First-principles data

With DFT (r2SCAN), we obtain for a Mo(Al) center in ordered Ga0.875Al0.125As (F-43m) (an ordered alloy) a distance from the Mo atom to its nearest neighbour, As (charge +1) of 2.48 Å, a displacement of the Mo atom from the lattice site (charge +1) of 0.05 Å, a distance from the Mo atom to its nearest neighbour, As (charge -1) of 2.43 Å and a displacement of the Mo atom from the lattice site (charge -1) of 0.01 Å.